Computed values

Crystal  Symmetry  measured  Theory  Remark  Enthalpy of formation [eV/atom]
K4Br3F  Pm-3m  -  r²SCAN+D3(BJ)  doubtful: it includes the strain energy of another functional's geometry  -2.25
CsCl-type OsHf  -  formation enthalpy = -93.4 kJ/mol  DFT-PBE  -  -0.71
CaB6 (calcium boride)  Pm-3m  formation enthalpy = -28.6 kcal/mol (298 K)  MACE-MPA-0 (machine-learned potential)  -  -0.42
CdCuSi  P63/mmc  -  DFT-PBEsol  -  0.21